First-principles data

- Zn2SnO4 (P4122) with Cl at 3.1×10²¹ cm⁻³ on 6.25% of O sites, periodic array of neutral dopants, site beside 3 Zn and 1 Sn, at the undoped r2SCAN lattice, no spin-orbit coupling: LAK on r²SCAN geometries (remark: not checked against measurements) shift on doping of the fourth-lowest level into which the valence band edge splits 0.051 eV, spectral weight of the fourth-lowest level into which the valence band edge splits 30 %